- Si(100)-(2×1):H with one H per dimer atom versus amorphous SiO2 with 4.1 OH nm⁻², initial uptake of SiH3(NSi2H6) with no inhibitor, precursor pressure of 10 Pa: transition-state theory on HSE06-D3(BJ)//r²SCAN+rVV10 (no better than guessing on published processes) (remark: r2SCAN+rVV10 missed its lab check on sticking probabilities; first steps on ideal surfaces, not a film's selectivity; one patch of a glass that a learned potential made; the slab has a lower form; this approach missed its lab check on selectivity) log10(uptake rate on H-terminated Si / uptake rate on SiO2) at 150 °C -12.5, log10(uptake rate on H-terminated Si / uptake rate on SiO2) at 250 °C -9.9, log10(uptake rate on H-terminated Si / uptake rate on SiO2) at 350 °C -8.1